Nb₄W₅ [#164] / PET-OMAD-S (machine-learned potential) / formation energy from the elements: -0.04 eV per atom
BiPdSbSn [#6] / LDA (remark: doubtful: it includes the strain energy of another functional's geometry) / formation energy from the elements: 0.12 eV per atom
PdSn₆ [#123] / LDA+SOC / formation energy from the elements: -0.12 eV per atom
CCa₂Fe₂Ge₂ [#12] / LDA (remark: doubtful: it includes the strain energy of another functional's geometry) / formation energy from the elements: -0.50 eV per atom